First-principles data

We ran DFT-r2SCAN on triclinic Ti₂Ag₄S₂Te₃Se (P1) and found that its CBM effective mass is 0.71 mₑ.